First-principles data

Compound, Symmetry, Case, Functional, Remark, Result
Al2NP, "R3m, rhombohedral", 2.5 GPa, vdW-DF2, -, volume per atom 16 A^3/atom
LaCuAl2Ga, I4mm, -3% biaxial strain in the (001) plane, r2SCAN, -, strain perpendicular to the (001) plane 3.230 %
Rb2SeO2F4, "I4/mmm, tetragonal", -, LDA, -, E_f -2.1 eV atom⁻¹
Al2SeSBr2, "P-1, triclinic", -, r2SCAN+D3(BJ), -, volume per atom 27 A^3/atom
Al3PAs2, "Imm2, orthorhombic", -, GFN1-xTB (tight binding), -, volume per atom 22 A^3/atom
Cd2SnO4, "C2/m, monoclinic", -, r2SCAN, -, lowest optical phonon frequency at Γ (imaginary shown as negative) 75.17 cm⁻¹
Rh2CoAl3, "P-3m1, trigonal", -, PBEsol, -, product of resistivity and electron mean free path in the ab plane 17.00 10⁻¹⁶ Ω m²; product of resistivity and electron mean free path along the c direction 17.08 10⁻¹⁶ Ω m²; polycrystalline Poisson's ratio ν (Hill average) 0.277; longitudinal wave velocity of the polycrystalline aggregate 6.766 km/s; aggregate shear-wave velocity V_S 3.761 km/s; Debye temperature Θ_D from the average sound velocity 536.3 K
beta1-Cu3Al, "Fm-3m, cubic", under biaxial strain of +1% in the (111) plane, PET-OMat-S (machine-learned potential), -, E_strain 2.309 meV atom⁻¹; direction-averaged in-plane stress σ_ip (positive for tension) 2.925 GPa
WCo3Al2, "P4/mmm, tetragonal", -, HSE06, -, E_f -0.2 eV atom⁻¹
TiCo2ZnGe2, "P-3m1, trigonal", -, MACE-MPA-0 (machine-learned potential), without LO-TO splitting, highest-frequency Γ mode without LO–TO splitting 259 cm⁻¹
NaTaF6, "Fm-3m, cubic", -, PBEsol+D3(BJ)-ATM, -, static dielectric constant ε_0 4
SrSnS3, "R-3c, rhombohedral", in the BaSnS3 lattice, r2SCAN, -, lowest optical phonon frequency at Γ (imaginary shown as negative) -79.77 cm⁻¹
Ti6O, "P-31m, trigonal", "uniaxial [11-20] strain of +2%, laterally clamped", r2SCAN, -, avg. NN distance r_NN 2.096 Å; minimum distance from Ti to its nearest neighbors 2.089 Å; first-shell Ti bond distance (max.) 2.114 Å
LaSc2In2N5, "Imm2, orthorhombic", in the YSc2In2N5 lattice, HSE06, -, calculated minimum direct band gap 1.867 eV
TiWCu, P4/nmm, -, AM05, -, volume per atom 14 A^3/atom
Ba2TiS2Se2, "I4/mmm, tetragonal", -, PET-OMat-S (machine-learned potential), -, E_f -1.8 eV atom⁻¹
MoVN, P3m1, on the lattice of TiVN, PBEsol, -, DOS within ~0.2 eV of E_F 0.742 states/eV per atom; avg. Fermi velocity v_F 4.720 10⁵ m/s; orientationally averaged unscreened plasma frequency 6.624 eV; unscreened plasma energy in the basal plane 6.400 eV; Drude ħω_p (c-axis component) 7.052 eV; direction-averaged ρλ 5.829 10⁻¹⁶ Ω m²
Ta5Cu, "P2/m, monoclinic", -, PBEsol+DMFT, -, maximum PM-phase persistent d-shell moment 0.000 Bohr magnetons; largest instantaneous d-shell magnetic moment 0.492 Bohr magnetons; mass enhancement factor 1.001
LaPbSbO6, "P312, trigonal", -, optB88-vdW, -, calculated minimum direct band gap 2.361 eV
BaHBrCl, "Pm, monoclinic", under biaxial strain of -1% in the (001) plane, mTASK, -, calculated minimum direct band gap 8.053 eV
Nb3Fe, Fm-3m, -, r2SCAN, "doubtful: a missing or small moment may come from starting with too little spin, or none; without LO-TO splitting", highest-frequency Γ mode without LO–TO splitting 234 cm⁻¹
SrPdAg4, "F-43m, cubic", -, r2SCAN+SOC, -, volume per atom 20 A^3/atom
BaMnGa2Ge, "P4/mmm, tetragonal", -, N12, -, lowest optical phonon frequency at Γ (imaginary shown as negative) 102.3 cm⁻¹
BaScAgS2Se, "Cmcm, orthorhombic", -, PBEsol, doubtful, ε_∞ (isotropic average) 8.036; directionally averaged long-wavelength refractive index 2.835
Ta3Pt, Pm-3n, -, PBEsol, -, volume per atom 17 A^3/atom
Hf3S3Se2Te, P3m1, +0.75% biaxial strain in the (0001) plane, rVV10, -, DOS within ~0.2 eV of E_F 0.205 states/eV per atom; E_strain 1.018 meV atom⁻¹; direction-averaged in-plane stress σ_ip (positive for tension) 0.952 GPa
TaNbMn, "Ima2, orthorhombic", -, MACE-MPA-0 (machine-learned potential), -, E_f 0.0 eV atom⁻¹
RbLi2F3, "Immm, orthorhombic", -, r2SCAN+SOC, -, volume per atom 12 A^3/atom
GaAl2BP4, "Pm, monoclinic", -, r2SCAN, -, E_f -0.5 eV atom⁻¹
YPt5As, "P4/mmm, tetragonal", -, MACE-MPA-0 (machine-learned potential), -, volume per atom 17 A^3/atom
NiAl, "Amm2, orthorhombic", -, MGGAC, -, DOS within ~0.2 eV of E_F 0.581 states/eV per atom
PbCdSn2S4, "P2/m, monoclinic", -, PBEsol, -, lowest optical phonon frequency at Γ (imaginary shown as negative) 34.81 cm⁻¹